| crystal | system | functional | remark | result |
|---|---|---|---|---|
| SiO2 on unstrained Si0.25Ge0.75(001) | mean line of the regular Si atoms inside the Si0.25Ge0.75 in a stack | r2SCAN ΔSCF on HSE06 geometries | one small model of the interface; the alloy is an ordered stand-in | Si 2p line position on the binding-energy scale (Si0.25Ge0.75 VBM at zero, calibrated to one measured line) 99.84 eV |
| wurtzite AlN with Zn on 8.33% of the cation sites and Si on 8.33% of the cation sites | (0001) film at 0% biaxial strain, one quasi-random Al40Zn4Si4N48 cell, lowest unconstrained path found for polarization reversal in 48 formula units | r²SCAN | not checked against measurements | ΔE_sw (switching barrier) 87.0 meV per formula unit |
| adsorbed AlHF2 on Al-terminated Al3Ti(110) | - | RPBE//rev-vdW-DF2 | the same calculation in rev-vdW-DF2 missed its lab check | adsorption energy, with more negative values meaning stronger binding -1.33 eV; ΔE_f (vs. Al(s), HF(g), H2(g)) -3.41 eV |
| Ga atom inserted into amorphous Si2N2O | charge +1, Fermi level at the gap centre, ⟨lowest-energy site⟩ averaged over the simulation cells | PBEsol on r2SCAN geometries | not checked against measurements; a learned potential made the glass; the guest binds to a flaw of the glass in some cells | formation energy in the Ga-rich limit (bulk Ga reference) 1.04 eV; solution energy relative to a free Ga atom -2.02 eV |